DFT results

1. α-cristobalite SiO2(101) slab bearing 4.9 single silanols (≡Si-OH) per square nanometer of surface, band of the antisymmetric C-H stretch of CH3 bonded to N (the 2nd highest in wavenumber of 3 such; 3 modes per cell) at the reacting site after the step Hf-O-H* + SiH(NMe2)3 → Hf-O-SiH(NMe2)2* + HNMe2 (earlier: HfCl4 binds at O-H and loses Cl as HCl, then H2O replaces the grafted group's Cl with OH, releasing HCl (three times)), 1.6 nm² cell: GGA-PBEsol (remark: the product may have lower forms) mean length of the stretching bonds 1.106 Å